Computed values

Zr3Hf2NbN6 [P3m1] by MACE-MPA-0 (machine-learned potential) => formation energy -1.65 eV per atom
Cu3V2Zn [P4/mmm] by PET-OMAD-S (machine-learned potential) => formation energy 0.03 eV per atom
Mo3Ir [Pm-3n], +1% uniaxial strain along [111] by HSE06 (remark: without LO-TO splitting) => highest zone-center phonon frequency 214 cm⁻¹
Al3As5B2 [R3m], with the lattice vectors of Ga3B2As5 by SevenNet-l3i5 (machine-learned potential) => lowest optical phonon at the zone centre (negative if imaginary) 45.60 cm⁻¹